{"compound": "Co3Pt2Ga8", "space_group": "Cmmm", "method": "DFT-r2SCAN", "bulk modulus [GPa]": 141}
{"compound": "BaCaMn2O5", "space_group": "P4/mmm", "method": "r2SCAN+U", "bulk over shear modulus": 1.57, "longitudinal sound speed [km/s]": 6.86, "transverse sound speed [km/s]": 4.03, "mean sound speed [km/s]": 4.46, "Debye temperature [K]": 573, "minimum lattice thermal conductivity [W/(m K)]": 1.5}
{"compound": "ordered Cs0.5K1.5AuH3", "space_group": "P-3m1", "method": "DFT-r2SCAN", "electrons per atom (filled shells, H 1s)": 1.4, "band centre from the valence band top (filled shells, H 1s) [eV]": -2.71}
{"compound": "V2FePd", "space_group": "P4/mmm", "method": "DFT-r2SCAN", "permittivity at 633 nm (ε1)": -4.9, "permittivity at 633 nm (ε2)": 29}